First-principles data

isolated slab with 3 metal-atom layers built from bulk P21/c HfO₂ in the (1̄11) orientation, bare
functional: r²SCAN+rVV10
remark: not checked against measurements
surface energy (mean of both faces): 1.50 J/m2
energy relative to the bulk monoclinic (P21/c) phase: 680.7 meV per cation
magnitude of the difference between its faces' vacuum levels: 0.00 eV